First-principles data

formula; case; functional; remark; ¹⁷O quadrupolar coupling constant C_Q [MHz]; EFG asymmetry parameter η
InGaZnO4 (amorphous, quench rate = 270 K/ps); "O atom (bonded to 3 In and 1 Zn; 3.43 Å from the defect) at an O vacancy (charge +2; the missing O was bonded to 1 In and 3 Zn; nearest metals Zn at 1.9 Å, Zn at 2.1 Å, In at 2.6 Å, Zn at 2.9 Å and Ga at 3.3 Å)"; r²SCAN; "such values missed their lab check; a learned potential made the glass; includes a lasting rearrangement of the glass"; 3.18; 0.35